atomic C adsorbed on Rh(111) precovered with 4.0 I per nm², 1.01 nm² cell by optB88-vdW//rev-vdW-DF2 (remark: the same calculation in rev-vdW-DF2 missed its lab check on clean surfaces) -> energy of formation from CH<sub>4</sub>(g) and H<sub>2</sub>(g) 1.88 eV, change in adsorbate binding energy from the clean surface (positive = weakened, negative = strengthened) 0.41 eV
a Si dangling bond (backed by two Ge and one O) near the interface of HfO2/SiO2 on Si0.75Ge0.25(001) strained to Si, 0.4 Å into the Si0.75Ge0.25 from interface 4, the lower (001) face of Si0.75Ge0.25 against SiO2, total charge 0, reaction: Si• + H2 → Si-H + H by LC-ωPBE (remark: one path at one site in one model; the released atom ends up bonded, not free; the same calculation in HSE06 missed its lab check) -> formation energy of the initial state from the neutral dangling bond and gas-phase H<sub>2</sub> -0.11 eV, E<sub>TS</sub> − E(DB⁰) − E(H<sub>2</sub>, gas) 0.86 eV, ΔE<sub>rxn</sub> (separated reactants → separated products) 0.76 eV
clean Mo(110), reaction MoO2Cl2 → MoO2Cl* + Cl* at a full inhibitor layer of butylamine (bound by BuNH2 → C4H10N* + ½ H2; 5.9 per nm²), 1.54 nm² cell, gas at 10 Pa by transition-state theory on rev-vdW-DF2//r2SCAN+rVV10 (remark: not checked against measurements; from a constrained structure, not a true saddle; the inhibitors move aside, over an unknown barrier; the rate leaves out the wait in a deeper state, so may be far too fast; the top may be a constrained point on the way into the layer; with estimated vibrations) -> lg(k<sub>rev</sub>/s⁻¹), T = 400 °C -17.1, lg of the reactive collision probability at the surface at 400 °C -18.6
a-HfO<sub>2</sub> (6.7 OH/nm²), reaction O-H* + HfCl4 → O-HfCl3* + HCl at a full inhibitor layer of ethanol (bound by EtOH + OH* → C2H5O* + H2O; 5.9 per nm²), 1.19 nm² cell, gas at 10 Pa by transition-state theory on optB88-vdW//r2SCAN+rVV10 (remark: not checked against measurements; one patch of a glass that a learned potential made; with estimated vibrations) -> log10 of the rate constant from the adsorbed state in s⁻¹ at 250 °C -3.0
(111) surface of iridium with 25% of its fcc hollows occupied by oxygen in a 2×2 superstructure, C atom (bonded to 3 H and O) of intact adsorbed SiMe3(OMe), coverage 0.98 per nm² by r2SCAN+rVV10 (remark: a bond of the surface opens) -> length of the shortest carbon–hydrogen bond 1.09 Å, longest C–H bond length 1.10 Å, C–O bond length 1.43 Å, Δz above the uppermost heavy atom of the adsorbate-free surface 1.7 Å
TiN(111) with 1 ML NH on the next N sites and adsorbed SiF<sub>2</sub>, coverage 1.08 per nm², intact by r2SCAN+rVV10 (remark: an idealized termination) -> deformation energy of the surface 3.10 eV, ΔE<sub>def</sub> of the adsorbate 0.01 eV, interaction energy between the deformed adsorbate and the deformed surface -5.75 eV, nonlocal vdW term of the adsorption energy -0.25 eV, adsorption-induced change in zero-point energy 0.11 eV, top harmonic vibrational wavenumber of the adsorbate 913 cm-1
β-Si<sub>3</sub>N<sub>4</sub>(0001) surface with 6.0 NH<sub>2</sub>/nm² and 6.0 NH/nm², reaction N-H* + SiMe3(NMe2) → N-SiMe2(NMe2)* + CH4 (first ligand exchange), 1.50 nm² cell by r2SCAN+rVV10 (remark: this method missed its lab check on barriers) -> activation energy from the adsorbed state 2.44 eV, TS energy vs. separated reactants 1.89 eV, barrier for the back reaction of the adsorbed products 3.02 eV, overall activation energy, largest rise from any state to a later one, with desorption included 2.44 eV
Pt (#225), freestanding nanowire (growth direction [100], diameter 1.48 nm), 45 atoms per repeat, 300 K, current along the wire by DFT-PBEsol (remark: not checked against measurements; the k-mesh may miscount a channel) -> ballistic conductance at -0.2 eV relative to the Fermi level 19.8 G₀, ballistic conductance at -0.1 eV relative to the Fermi level 19.9 G₀, ballistic conductance at +0.1 eV relative to the Fermi level 21.9 G₀, ballistic conductance at +0.2 eV relative to the Fermi level 21.9 G₀
N_O in a stack of (010)-oriented m-HfO<sub>2</sub> between (110)-oriented Mo electrodes, 1.4 Å from the electrode's outer plane at interface 1, at a site bonded to 2 Hf + 2 Mo, 9.4×10¹³ per cm² by DFT-r2SCAN (remark: one site in one model) -> electrons donated by the defect to the electrode (Bader) -0.25, closest-neighbor bond length of the N atom, to Mo 2.07 Å, charge state of the N atom by Bader charge partitioning -1.61 e
amorphous In-Zn-O with In:Zn = 5:1, In atom (bonded to 5 O; 2.72 Å from the defect) at interstitial H (charge -1; as H on metal; nearest metals In at 1.9 Å, In at 2.0 Å, In at 2.7 Å, In at 2.9 Å and In at 3.4 Å) by DFT-r2SCAN (remark: such values missed their lab check, which had only other elements; a learned potential made the glass; usually not the lowest form at this charge; includes a lasting rearrangement of the glass) -> ¹¹⁵In NMR quadrupolar coupling parameter C_Q -241 MHz, η<sub>Q</sub> 0.70
amorphous SiO2 with 4.1 OH per nm², reaction O-H* + Hf(NMe2)4 → O-Hf(NMe2)3* + HNMe2 (Hf(NMe2)4 = tetrakis(dimethylamido)hafnium) at a full inhibitor layer of acetic acid (bound by AcOH + OH* → C2H3O2* + H2O; 3.4 per nm²), less one molecule per cell,, 1.45 nm² cell by rev-vdW-DF2//r2SCAN+rVV10 (remark: not checked against measurements; one patch of a glass that a learned potential made; the slab has a lower form) -> reaction energy to the adsorbed products, relative to the separated reactants -2.10 eV, energy of the separated products relative to the separated reactants -1.24 eV
gaseous Sb(SH)3, name: tris(sulfanyl)antimony by CCSD(T)//ωB97X-D3(BJ) (remark: not checked against measurements) -> vertical ionization energy 9.12 eV, adiabatic IP 8.77 eV, EA (vertical) 0.12 eV, AEA 1.15 eV, VDE of the anion 2.66 eV
one N atom replacing one O atom in amorphous In-Zn oxide (In:Zn atomic ratio 2:1), at an O site originally bonded to Zn at 2.09 Å, In at 2.15 Å, In at 2.17 Å, In at 2.21 Å by DFT-r2SCAN (remark: a learned potential made the glass; not checked against measurements, and a related check on crystals missed; a single hole may be bound too weakly; one site in one model; in a larger cell the conduction band may take its electrons) -> E<sub>CBM</sub> - E(0/-) 0.03 eV, E(0/-) - E<sub>VBM</sub> 0.68 eV
NiAl (Pm-3m), Ag migration by the vacancy mechanism, on Ni's site, paired with a vacancy of Ni by optB86b-vdW on r2SCAN geometries (remark: not checked against measurements; an upper bound; activation energies built on it missed their lab check) -> activation energy for migration in three dimensions 2.48 eV, peak energy of the highest impurity–vacancy exchange step, measured from the most strongly bound impurity–vacancy pair 1.89 eV
Pd_Ta substitutional defect in amorphous Ta<sub>2</sub>N, mean over sites by RPBE on r2SCAN geometries (remark: not checked against measurements; a learned potential made the glass) -> ΔE<sub>sub</sub>, reference: bulk Pd, bulk Ta 1.12 eV
Ru, Pt<sub>Ru</sub>-V<sub>Ru</sub> complex, in the lowest form on its migration path by RPBE (remark: a rival form or path lies close; the same calculation in PBEsol missed its lab check) -> lowest eigenvalue of the elastic dipole tensor (positive for lattice expansion) -4.9 eV, middle principal value of the elastic dipole tensor P<sub>ij</sub> (positive = expands the crystal) -4.6 eV, largest principal value of the elastic dipole tensor (positive for lattice expansion) -3.6 eV
interstitial N<sub>2</sub> molecule in a-InGaO with In:Ga = 1:5, at a site beside a void where it rests at charge 0 as an N2 molecule, with N bonded to no metal, and N bonded to no metal, Fermi level at the conduction band minimum, against N2 gas by DFT-HSE06 (remark: a learned potential made the glass; not checked against measurements; without dispersion; one site in one model) -> formation energy at charge 0 0.84 eV
amorphous InGaZnO4, Ga atom (bonded to 5 O; 2.99 Å from the defect) at an O vacancy holding two H (charge 0; as two H on metals; the missing O was bonded to 2 In, 1 Ga and 1 Zn; nearest metals Ga at 2.1 Å, In at 2.2 Å, Zn at 2.3 Å, In at 2.5 Å and Zn at 3.2 Å) by HSE06 on r2SCAN geometries (remark: such values missed their lab check; a learned potential made the glass) -> ⁷¹Ga C_Q -18.0 MHz
Si, V<sub>Si</sub>-H<sub>i</sub> complex, net spin 0 μB at charge +1 and 1 μB at charge 0 by DFT-HSE06 (remark: such barriers missed their lab check, and real ones can be far lower) -> non-radiative hole-capture barrier by Marcus theory, starting from charge state 0 0.00 eV
gaseous AlH(OH2), name: aquahydridoaluminium by binary-encounter-Bethe (BEB) theory on Hartree-Fock orbitals with an ωB97M-V threshold (remark: not checked against measurements; a structure keeps a stray imaginary mode) -> maximum total electron-impact ionization cross section 7.38 Å², E(σ<sub>max</sub>) for electron-impact ionization 50 eV
the reaction SiIN(CH3)2* → SiN(CH3)2* + I* on Si-terminated tetragonal WSi2(112) by rev-vdW-DF2 -> transition-state Si–I bond length for the bond being broken 2.68 Å, TS imaginary mode frequency with a frozen slab (absolute value) 27 cm-1, net Bader charge of the adsorbate at the transition state -0.48 e, ΔE<sub>ZPE</sub>‡ for the forward reaction -0.01 eV
zinc-blende Si<sub>0.5</sub>Ge<sub>0.5</sub> (#216), Cu<sub>i</sub>, an ordered alloy, in its lowest form at each charge by DFT-HSE06 (remark: not checked against measurements) -> E(+/0) - E<sub>VBM</sub> 0.92 eV, pressure derivative of the (+1/0) level position above the valence-band maximum -3 meV/GPa, linear pressure coefficient of E<sub>CBM</sub> − ε(+1/0) -15 meV/GPa
amorphous SiO<sub>2</sub> on single-layer MoS<sub>2</sub>, Mo atom (bonded to 6 S at 2.38 to 2.39 Å; 3.1 Å into the monolayer MoS2 from the interface) in a stack by HSE06 ΔSCF on HSE06+D3(BJ) geometries (remark: atoms' shifts narrowly missed their lab check; one small model of the interface) -> core-level Mo 3d binding-energy shift (relative to the mean line inside the monolayer MoS2) 0.00 eV
inward diffusion of C at the Si-terminated C54-TiSi2(111) surface, axes a < b < c, 1.5 C atoms/nm², from its most stable site on the surface to that up to 2.15 Å deep by RPBE + harmonic transition-state theory on rescaled rev-vdW-DF2 geometries and vibrations (remark: not checked against measurements; the clean surface is partly reconstructed; a host atom moved far off its site) -> log₁₀(k/s⁻¹) at 200 °C -2.4, log₁₀(k/s⁻¹) at 300 °C 0.4, log₁₀(k/s⁻¹) at 400 °C 2.3
Ga<sub>2</sub>O<sub>3</sub> in the amorphous state, O atom (neighbours Ga at 1.87 Å (which has 4 O), Ga at 1.94 Å (4 O), Ga at 2.22 Å (6 O); H at 1.86 Å; 1.86 Å from the defect) with the most spin in its sphere at interstitial H (charge 0; as H on metal; nearest metals Ga at 1.8 Å, Ga at 2.3 Å, Ga at 2.7 Å, Ga at 3.0 Å and Ga at 3.0 Å) by DFT-r2SCAN (remark: a learned potential made the glass; this form is never the stable one in HSE06) -> contact hyperfine parameter for O-17 -101 MHz, smallest-magnitude principal value of the ¹⁷O hyperfine tensor -39.0 MHz, intermediate-magnitude principal value of the ¹⁷O hyperfine tensor -41.0 MHz, ¹⁷O HFC tensor principal value of greatest magnitude -223 MHz
Li4La3Ge4 (Immm), r2SCAN structure, axes a < b < c by DFT-r2SCAN -> G/A (ballistic) across (001) 0.174 ×10¹⁵ S/m², G/A (ballistic) across (100) 0.267 ×10¹⁵ S/m², G/A (ballistic) across (010) 0.135 ×10¹⁵ S/m², G/A (ballistic) across (110) 0.246 ×10¹⁵ S/m², G/A (ballistic) across (101) 0.265 ×10¹⁵ S/m², G/A (ballistic) across (011) 0.162 ×10¹⁵ S/m²
the gas-phase dissociative electron attachment e⁻ + C6H5I → Ph + I⁻, parent molecule: iodobenzene by PBE0-D3(BJ)//ωB97X-D3(BJ) (remark: not checked against measurements) -> thermodynamic energy threshold E<sub>thr</sub> at 0 K -0.11 eV
clean Cu(111), H2O adsorbed on a full inhibitor layer of methanethiol (bound by MeSH → CH3S* + ½ H2; 6.1 per nm²), 1.48 nm² cell by r2SCAN+rVV10 -> adsorption-induced dipole moment per cell, positive if its positive end points away from the surface -0.17 e Å, adsorption-induced change in work function, ΔW 0.20 eV, zero-point vibrational energy correction to E<sub>ads</sub> 0.05 eV, molar entropy of adsorption (harmonic) at 250 °C and 1 bar -105 J/(mol K)
SiH(NMe2)3 adsorbed on fluorinated α-Al2O3(0001), with 15.3 bridging F per nm², coverage 0.73 per nm², intact by r2SCAN+rVV10 (remark: not checked against measurements) -> adsorption energy E<sub>ads</sub> (negative = exothermic) -0.49 eV
4H-SiC, B<sub>C</sub>-O<sub>i</sub> complex, 4H polytype, charge +1, Cs symmetry, local vibrational mode: the 2nd highest of 4, an asymmetric Si-B-Si stretch by HSE06 at r2SCAN's lattice -> harmonic frequency 1023 cm-1
perovskite compound LaAlO<sub>3</sub>, (001) film at -1% biaxial strain, space group I4/mcm, pseudocubic axes a ≤ b by DFT (LDA) (remark: the same calculation in r2SCAN+rVV10 missed its lab check; r2SCAN+rVV10 missed a lab check of how strain shifts anatase's soft mode) -> soft-mode frequency along the a axis 188 cm-1, soft-mode wavenumber along b 188 cm-1, frequency of the c-polarised soft phonon 194 cm-1, Δε<sub>soft</sub>/ε<sub>ion</sub> along a 0.77, proportion of the ionic dielectric response along b arising from the soft phonon 0.77, soft-mode dielectric strength normalised to the sum over all polar phonons (E ∥ c) 0.76
the reaction cyclo[C(CHCH3)CCHCHCH]* → cyclo[C(CCH3)CCHCHCH]* + H* on Si-terminated NiSi2(111) by harmonic transition-state theory on r2SCAN+rVV10//rev-vdW-DF2 (remark: the same calculation in rev-vdW-DF2 missed its lab check on barriers) -> 200 °C forward rate constant, log10(k/s⁻¹) 0.8, 300 °C forward rate constant, log10(k/s⁻¹) 3.0, 400 °C forward rate constant, log10(k/s⁻¹) 4.6, log10(k<sub>rev</sub>/s⁻¹) at 300 °C, per site at unit coverages 5.2